Formula; Symmetry; Case; Method; Remark; Result
tetragonal BaLaMgO₆Ru; I4̄, #82; Sr_{Ba} center, 1 out of 4; r²SCAN; not the ground state; "unit-cell parameter a 5.586 Å; c-axis length 8.038 Å; avg. dopant–NN distance (12 neighbors) 2.784 Å; atomic volume change ΔΩ/Ω_0 -0.961 %"
tetragonal Ag₄Al(101); I4/m, #87; 10.2-Å-thick slab; PBEsol; -; E_surf 1.28 J/m2
rhombohedral BaCa; R3̄m, #166; Sr_{Ca} center, 1 out of 16; PBEsol; -; substitution energy E_sub -0.05 eV
hexagonal LaSiZn(112̄0); P6₃/mmc, #194; 4.2-Å-thick slab; r²SCAN; -; electron work function 3.27 eV
hexagonal MgMoN₂; P6₃/mmc, #194; Ge_{Mo} center, 25% Ge doping; DD-r²SCANH; -; "calculated width of the largest electronic gap close to E_F 1.274 eV; calculated E_LUMO − E_HOMO 1.274 eV"
tetragonal Cl₆Cs₂FeNa; I4/mmm, #139; S_{Cl} center, 1 out of 18; PBEsol; -; substitution energy E_sub 2.00 eV
BaH2TeO2F4; Pmn21; -; SevenNet-0 (machine-learned potential); -; formation energy -2.16 eV atom⁻¹
orthorhombic Ag₄CaP₂; Cmmm, #65; Caᵢ[0] center, 35-atom supercell, referenced to the pure elements; LDA; doubtful: it includes the strain energy of another functional's geometry; E_f 1.78 eV
orthorhombic NiPd₂(110); Immm, #71; 10.8-Å-thick slab; PBEsol; -; electron work function 5.22 eV
FeCo3Ni2; P-1; -; PBEsol; -; V/N 10.5 Å^3/atom
orthorhombic AlGaS₃; Cmc2₁, #36; -; rVV10; -; "hole effective mass (harmonic mean over directions) 0.708 m0; G_H 23.48 GPa; Hill Young's modulus E_H 60.05 GPa; Poisson's ratio from the Hill-averaged bulk and shear moduli 0.279"
trigonal BaS₃Y₂; P3̄m1, #164; Sc_{Y} center, 1 out of 8; HSE06; -; substitution energy E_sub 0.64 eV